{"formula": "tetragonal YAgIn5", "sg": "P4/mmm", "case": "Cd atom occupying an In lattice site (CdIn) (12-fold site), 1 out of 20", "xc": "SCAN+rVV10", "remark": "doubtful: it includes the strain energy of another functional's geometry", "substitution energy E_sub [eV]": -0.01}
{"formula": "triclinic Ge2SbTe4", "sg": "P-1", "case": "Cl atom occupying a Te lattice site (ClTe) (5-fold site), 1 out of 20", "xc": "PET-OMat-S (machine-learned potential)", "substitution energy E_sub [eV]": -1.40}
{"formula": "Ti6PdBi", "sg": "Pm-3", "case": "Pb substituting for Bi, 1 in 4", "xc": "PET-OMAD-S (machine-learned potential)", "substitution energy E_sub [eV]": 0.29}
{"formula": "sinoite (Si2N2O)", "case": "Se atom occupying an O lattice site (SeO), 1 out of 12", "xc": "r²SCAN+D3(BJ)-ATM", "substitution energy E_sub [eV]": 4.87}